Simulation summary

1. bare TiN(100) surface, (cyclopentadienyl)tris(dimethylamido)zirconium adsorbed on a full inhibitor layer of aniline (bound by aniline → C6H6N* + ½ H2; 4.5 per nm²), less one molecule per cell,, 10 Pa gas pressure, 1.78 nm² cell: transition-state theory on r2SCAN+rVV10 (remark: not checked against measurements; with estimated vibrations) log10 of the equilibrium fractional coverage by the intact molecule at 250 °C, ignoring reactions -8.4
2. Ru (0001), bare, RuO4 adsorbed on a full inhibitor layer of butanoic acid (bound by nPrCOOH → C4H7O2* + ½ H2; 6.3 per nm²), less one molecule per cell,, surface cell area 1.57 nm²: transition-state theory on rev-vdW-DF2//r2SCAN+rVV10 (remark: not checked against measurements; it binds more strongly between the inhibitors; the adsorbed precursor is ionized, so this holds only at about one per cell; with estimated vibrations) Arrhenius activation energy of molecular desorption at 250 °C 0.69 eV, log10[k_des,mol (s⁻¹)] at 150 °C 7.2, log10[k_des,mol (s⁻¹)] at 250 °C 8.8, log10[k_des,mol (s⁻¹)] at 350 °C 9.8
3. W (110), bare, (cyclopentadienyl)tris(dimethylamido)zirconium adsorbed on a full inhibitor layer of butanethiol (bound by BuSH → C4H9S* + ½ H2; 6.1 per nm²), less one molecule per cell,, surface cell area 1.48 nm²: transition-state theory on r2SCAN+rVV10 (remark: not checked against measurements; the reference layer relaxed to a lower form; with estimated vibrations) log10[k_des,mol (s⁻¹)] at 150 °C 12.8
4. dehydrated amorphous SiO2 with 1.4 free OH groups per nm² and strained, exposed Si atoms, reaction O-[C3H9Si]* + HfCl4 → O-HfCl3* + [C3H9Si]Cl at a full inhibitor layer of (dimethylamino)trimethylsilane (bound by SiMe3(NMe2) → SiC3H9* + C2H6N*; 0.7 per nm²), surface cell area 1.45 nm²: optB88-vdW//r2SCAN+rVV10 (remark: not checked against measurements; one patch of a glass that a learned potential made; the slab has a lower form) ΔE‡ relative to the separated reactants 1.14 eV, reaction barrier from the adsorbed state 2.18 eV, ΔE, separated reactants → adsorbed products 0.32 eV, energy of the separated products relative to the separated reactants 0.08 eV